1. ScCu2AlO4 in #12: DFT-PBEsol a-axis lattice constant 11.41 Å, cell length b 3.025 Å, lattice constant c 5.293 Å, calculated density 4.836 g/cm3, mean nearest-neighbor separation 1.873 Å, β (conventional cell) 98.69 degrees
2. ordered SnS0.5Te0.5 in #166: DFT-r2SCAN theoretical electronic band gap 0.00 eV
3. In2NP in #156, +0.8% uniaxial deformation along [1-100]: DFT-PBEsol atomic volume 20.2 Å^3/atom
4. B8N7Sb in #42: DFT (LDA) formation energy from the elements -0.62 eV/atom
5. ordered W0.5Mo0.5O3, free-standing 2D crystal, ε_biax = -1.5% in plane: DFT-PBE (remark: doubtful) electron work function 7.87 eV
6. TiCo4Al8 in #139: DFT-PBE theoretical electronic band gap 0.00 eV
7. HgCuSTe in #156: MACE-MPA-0 (machine-learned potential) atomic volume 26.6 Å^3/atom
8. GaAlO3 in #8: MACE-MPA-0+D3(BJ) (machine-learned potential) formation energy from the elements -2.65 eV/atom
9. La2AlLuO6 in #6: DFT-PBE atomic volume 15.2 Å^3/atom
10. germanium selenide, free-standing 2D crystal, ε_biax = +0.75% in plane: DFT-PBEsol VBM depth below vacuum 4.43 eV
11. ordered Cd0.5Zn0.5S in #156, +1% biaxial strain parallel to (0001), zero out-of-plane strain: DFT-PBEsol harmonic average of the effective mass of holes over crystal directions 0.395 m_0, strain energy 1.632 meV atom⁻¹, average in-plane stress (tensile positive) 1.438 GPa
12. ScGe2SbTe5 in P3m1: PET-OMAD-S (machine-learned potential) (remark: doubtful: it includes the strain energy of another functional's geometry) formation energy from the elements -0.40 eV/atom
13. PdAu3 in I4/mmm, -0.75% uniaxial strain along [001]: EAM (force field) atomic volume 16.4 Å^3/atom
14. Mn6GaSn in #187, -1.6% uniaxial deformation along [0001]: MACE-MPA-0 (machine-learned potential) strain energy 1.523 meV atom⁻¹, tension-positive uniaxial stress -2.084 GPa
15. zirconium diselenide, free-standing 2D crystal: DFT-HSE06 VBM depth below vacuum 5.95 eV
16. GaS, sheet: DFT-PBEsol theoretical electronic band gap 2.47 eV